hexagonal SrRu2Ga3 [P6/mmm, No. 191] / GGA-PBEsol (remark: doubtful: two programs disagree under PBEsol) / bulk resistivity × MFP, basal plane: 26.07 10⁻¹⁶ Ω m²